DFT results

When AlB₆N₄P₃ (R3m) (+3% equibiaxial strain in (0001), other strain components zero) is calculated with MACE-MPA-0 (machine-learned potential) (remark: without LO-TO splitting), the highest phonon wavenumber at q = 0 (without LO–TO splitting) is 1028 cm-1.